First-principles data

cubic boron nitride, B-site C, charge 0, spin 1/2, about C3v symmetry, nucleus: B with 4 N at 1.49 to 1.58 Å, 2.82 Å from the atom with the most spin, mean of 3 alike | HSE06 hybrid DFT (remark: this charge is never the stable one; in a test radical the isotropic part was over 25% off the all-electron value) | smallest-magnitude principal value of the ¹¹B hyperfine tensor: -4.14 MHz | intermediate-magnitude principal value of A(¹¹B): -6.89 MHz | largest-magnitude principal value of the ¹¹B hyperfine tensor: -8.52 MHz | core contribution to A_iso(¹¹B): 0.14 MHz